Q: What does HISS give for an O-Hf2 dangling bond near the amorphous-HfO2/monolayer-MoS2 heterointerface (1.2 Å into the a-HfO2 from interface 2) (remark: one site in one model; shallow levels aren't counted; the defect moves or rebonds away from this site)?
A: The q_stable at EF = EV(monolayer MoS2) is 1 e and the net charge of the most stable defect state when the Fermi level is aligned with the CBM of the MoS2 monolayer is -1 e.